Calculated properties

formula, symmetry, case, functional, remark, result
D022 TiAl3, I4/mmm, "Sc substituting for Al (site 1 of 2), 1 in 27", DFT-r2SCAN, -, cell length a 3.857 Å; c lattice constant 8.538 Å; average distance from the dopant site to its 12 nearest neighbors 2.875 Å; ΔV/V (per-atom volumes) 1.472 %
CoPdSb2, P-3m1, "(10-10) surface, 10.3 Å film", HISS, doubtful: it includes the strain energy of another functional's geometry, specific surface energy 0.93 J m-2